Calculated properties

With DFT (PBEsol), we obtain for orthorhombic Fe1 Hf2 Ir3 (Cmmm) a density of states within about 0.2 eV of the Fermi energy of 0.761 states/eV per atom, a spin polarisation of the electronic states near the Fermi level of -38.45 % and a maximum site-projected spin moment of 2.113 μB.
With optPBE-vdW, we obtain for monoclinic Cu11 Ir1 (C2/m) a density of states within about 0.4 eV of the Fermi energy of 0.395 states/eV per atom.
With optB88-vdW, we obtain for cubic Cl6 Cs1 Na1 Rb1 Y1 (F-43m) an enthalpy of formation of -2.44 eV atom⁻¹.
With r2SCAN meta-GGA, we obtain for monoclinic Ba3 Ca1 La2 N4 (Pm) (at 3 GPa) a density of states within about 0.2 eV of the Fermi energy of 0.312 states/eV per atom.
With HSE12s, we obtain for monoclinic Nb1 Se3 Te1 Zr1 (Pm) ((001) in-plane biaxial strain of +1.5%) a calculated VBM–CBM gap of 0.00 eV.
With HSE06 hybrid DFT, we obtain for monoclinic Ga2 In2 S1 Te5 (Cm) ((100) biaxial strain, ε_∥ = +4.5%, ε_⊥ = 0) a calculated E_g^dir of 0.833 eV, an energy difference ΔE with respect to the unstrained lattice of 21.54 meV atom⁻¹ and a half-trace of the in-plane stress tensor (compression negative) of 2.128 GPa.
Calculations on tetragonal As1 Nb9 O25 (P4/n) (under uniaxial strain of +1.5% in the [110] direction) with r²SCAN+rVV10 yield a mean atomic volume of 13.5 A^3/atom.
With HSE06 hybrid DFT, we obtain for rhombohedral B2 Ge1 Mg1 O6 (R-3) a mean atomic volume of 8.7 A^3/atom.